Calculated properties

r²SCAN predicts that MoNb$_{3}$ [#223] has an energy of formation of 0.06 eV per atom.
r²SCAN+rVV10 predicts that Pt3Rh2Se10 [C2/m] has an energy of formation of -0.46 eV per atom.
r²SCAN gives Sc$_{5}$GeS$_{5}$ [#12] an energy of formation of -1.98 eV per atom.
r²SCANh gives Bi3ScNb12O36 [Cm] an energy of formation of -2.72 eV per atom.
r²SCAN+rVV10 predicts that ZrOS [P213] has an energy of formation of -2.84 eV per atom.
r²SCAN+rVV10 predicts that K2CdSnO4 [P2/c] has an energy of formation of -1.75 eV per atom.
r²SCAN gives Cu$_{2}$Pt$_{5}$Y$_{3}$ [#127] an energy of formation of -0.98 eV per atom.
r²SCAN+D4 gives IO$_{3}$ [#2] an energy of formation of -0.13 eV per atom.
r²SCAN predicts that Ti$_{16}$BC$_{15}$ [#229] (spin-unpolarized) has an energy of formation of -0.94 eV per atom.
r²SCAN predicts that Ti$_{5}$As$_{3}$ [#62] has an energy of formation of -0.98 eV per atom.
r²SCAN+U predicts that CrGaNiO$_{4}$ [#91] has an energy of formation of -2.03 eV per atom.
r²SCAN+rVV10 gives Zn$_{7}$Cd$_{16}$Mg$_{8}$CuSe$_{32}$ [#5] an energy of formation of -0.90 eV per atom.